{"compound": "intermetallic VFeNiRh", "space_group": "Pmmm", "method": "r²SCAN", "shear elastic modulus [GPa]": 114, "Young's modulus [GPa]": 287, "Poisson coefficient": 0.26, "crystallographic density D_x [g/cm3]": 9.03, "K [GPa]": 202, "elastic anisotropy index Aᵁ": 0.83}
{"compound": "C₁₀H₂₁ClN₂O", "space_group": "P2₁", "method": "r2SCAN+rVV10", "mean net atomic charge of C from Bader analysis [e]": 0.24, "mean net atomic charge of H from Bader analysis [e]": 0.10, "mean net atomic charge of O from Bader analysis [e]": -1.23, "mean net atomic charge of N from Bader analysis [e]": -1.20, "mean net atomic charge of Cl from Bader analysis [e]": -0.78}